{"formula": "Mn13Co10B6", "sg": "Fm-3m, #225", "xc": "r2SCAN meta-GGA", "ΔH_f [eV atom⁻¹]": -0.1}
{"formula": "Be3Al9C3N7", "sg": "R3m, #160", "xc": "r2SCAN+rVV10", "ΔH_f [eV atom⁻¹]": -1.1}